First-principles data

Compound, System, Theory, Remark, Result
the reaction CCHCHCCHC* → CCHCHC* + CHC* on Rh(111) precovered with 6.0 O per nm², 1.01 nm² cell, optB88-vdW//rev-vdW-DF2, the same calculation in rev-vdW-DF2 missed its lab check on clean surfaces' barriers, "Ea from the adsorbed reactant 1.87 eV; reverse activation energy relative to the separately adsorbed products 0.89 eV; TS energy shift, covered minus clean surface, gas-referenced 1.41 eV"
surface reaction IrH(PF3)2* → Ir(PF3)2* + H* on the Si-terminated IrSi(011) surface (axes b < a < c), -, rev-vdW-DF2, this method missed its lab check, Ea from the adsorbed reactant 0.42 eV
the reaction CO* → C* + O* on Ir(111), -, optB88-vdW//rev-vdW-DF2, the same calculation in rev-vdW-DF2 missed its lab check, Ea from the adsorbed reactant 3.23 eV; transition-state energy referenced to the vapour-phase reactant 1.10 eV
Al(N(CH3)2)2F(ad) → Al(N(CH3)2)F(ad) + N(CH3)2(ad) on RhAl(110) (Al/Rh-terminated), -, r2SCAN+rVV10//rev-vdW-DF2, the same calculation in rev-vdW-DF2 missed its lab check, Ea from the adsorbed reactant 0.71 eV; transition-state energy referenced to the vapour-phase reactant -2.26 eV
the reaction SiBrCl* → SiBr* + Cl* on Si-terminated tetragonal WSi2(112), -, rev-vdW-DF2, this method missed its lab check, Ea from the adsorbed reactant 0.29 eV
CHC(O)CH2O* → CH2C(CH)O* + O* on Cu(111), -, r2SCAN+rVV10//rev-vdW-DF2, the same calculation in rev-vdW-DF2 missed its lab check, Ea from the adsorbed reactant 1.15 eV
CH2NH2* → CH2* + NH2* on Si-terminated NiSi2(111), -, r2SCAN+rVV10//rev-vdW-DF2, the same calculation in rev-vdW-DF2 missed its lab check, Ea from the adsorbed reactant 1.00 eV
reaction Mo(N(CH3)2)2(NH3)* → Mo(N(CH3)2)2* + NH3* on Mo/N-terminated β-Mo2N(001), -, optB88-vdW//rev-vdW-DF2, the same calculation in rev-vdW-DF2 missed its lab check, Ea from the adsorbed reactant 1.11 eV